compound	symmetry	case	theory	remark	result
tetragonal La2O5S2Zr2	I4/mmm, tetragonal	holes	HSE06 + spin-orbit coupling	-	(PF/τ)_max (300 K) 5.8 ×10¹⁰ W/(m K² s); (PF/τ)_max (600 K) 15 ×10¹⁰ W/(m K² s); (PF/τ)_max (900 K) 35 ×10¹⁰ W/(m K² s)
Sr2GaSbO6	I4/m	electrons	HSE06 + spin-orbit coupling	-	(PF/τ)_max (300 K) 2.2 ×10¹⁰ W/(m K² s); (PF/τ)_max (600 K) 6.2 ×10¹⁰ W/(m K² s); (PF/τ)_max (900 K) 11 ×10¹⁰ W/(m K² s)
rhombohedral Ca3GeN3	R-3, rhombohedral	electrons	HSE06 + spin-orbit coupling	-	(PF/τ)_max (300 K) 3.9 ×10¹⁰ W/(m K² s); (PF/τ)_max (600 K) 10 ×10¹⁰ W/(m K² s); (PF/τ)_max (900 K) 16 ×10¹⁰ W/(m K² s)
rhombohedral BiO3Zn	R3, rhombohedral	holes	r²SCAN + spin-orbit coupling	The undoped crystal's own electrons and holes change the coefficient by 10 μV/K or more up to 10¹⁸ per cm³ at 600 K and up to 10¹⁹ at 900 K, and the second set's often at heavier doping and lower temperature too. Those values, of which some even have their sign reversed, hang on the gap, and on giving electrons and holes the same relaxation time. r2SCAN usually makes a gap too narrow. HSE06 gives these bands a gap of 1.46 eV	(PF/τ)_max (300 K) 18 ×10¹⁰ W/(m K² s); (PF/τ)_max (600 K) 29 ×10¹⁰ W/(m K² s); (PF/τ)_max (900 K) 32 ×10¹⁰ W/(m K² s)
monoclinic Ag2F6Se	C2/m, monoclinic	electrons	r²SCAN + spin-orbit coupling	-	(PF/τ)_max (300 K) 15 ×10¹⁰ W/(m K² s); (PF/τ)_max (600 K) 36 ×10¹⁰ W/(m K² s); (PF/τ)_max (900 K) 47 ×10¹⁰ W/(m K² s)
Tl2Se3	C2/c	electrons	HSE06 + spin-orbit coupling	-	peak relaxation-time-normalized power factor at 300 K with S at least 100 μV K⁻¹ in absolute value 8.7 ×10¹⁰ W/(m K² s); peak relaxation-time-normalized power factor at 600 K with S at least 100 μV K⁻¹ in absolute value 37 ×10¹⁰ W/(m K² s)
orthorhombic Zr(SO4)2 (zirconium sulfate)	Pnma, orthorhombic	electrons	HSE06 + spin-orbit coupling	-	(PF/τ)_max (300 K) 15 ×10¹⁰ W/(m K² s); (PF/τ)_max (600 K) 24 ×10¹⁰ W/(m K² s); (PF/τ)_max (900 K) 28 ×10¹⁰ W/(m K² s)
InGa3O6	P-1	electrons	r²SCAN + spin-orbit coupling	-	(PF/τ)_max (300 K) 2.0 ×10¹⁰ W/(m K² s); (PF/τ)_max (600 K) 5.7 ×10¹⁰ W/(m K² s); (PF/τ)_max (900 K) 10 ×10¹⁰ W/(m K² s)